{"formula": "iodine loss from adsorbed SiBr2I2 (SiBr2I2* → SiBr2I* + I*) on the Si/Ti-terminated C54-TiSi2(131) slab with bulk axes a < b < c", "xc": "rev-vdW-DF2", "remark": "it probably has a faster way to split; a reactant or product has no intact minimum; further bonds break past the saddle", "Si-I bond length in the transition state (breaking bond) [Å]": 3.39, "transition-state imaginary-mode wavenumber with immobile slab atoms, sign dropped [cm-1]": 52, "net adsorbate charge at the transition state from Bader analysis [e]": -1.09}
{"formula": "decomposition of chemisorbed or physisorbed SiI3OCH(CH3)2 to surface-bound SiI2OCH(CH3)2 and I on Si/Ti-terminated Ti5Si3(0001)", "xc": "rev-vdW-DF2", "remark": "the program warned about an electronic state; it probably has a faster way to split", "Si-I bond length in the transition state (breaking bond) [Å]": 3.34, "transition-state imaginary-mode wavenumber with immobile slab atoms, sign dropped [cm-1]": 61, "net adsorbate charge at the transition state from Bader analysis [e]": -1.16, "ZPE correction to Ea,fwd [eV]": -0.01}
{"formula": "the reaction SiH2I* → SiH2* + I* on Sc/Si-terminated ScSi(010) (axes c < a < b)", "xc": "rev-vdW-DF2", "Si-I bond length in the transition state (breaking bond) [Å]": 3.37, "transition-state imaginary-mode wavenumber with immobile slab atoms, sign dropped [cm-1]": 246, "net adsorbate charge at the transition state from Bader analysis [e]": -1.20, "ZPE correction to Ea,fwd [eV]": -0.01}
{"formula": "surface reaction SiI3(a) → SiI2(a) + I(a) on the Si termination of hexagonal MoSi2(10-11)", "xc": "rev-vdW-DF2", "remark": "the surface itself rearranges; further bonds break past the saddle", "Si-I bond length in the transition state (breaking bond) [Å]": 2.94, "transition-state imaginary-mode wavenumber with immobile slab atoms, sign dropped [cm-1]": 63, "net adsorbate charge at the transition state from Bader analysis [e]": -0.43, "ZPE correction to Ea,fwd [eV]": -0.01}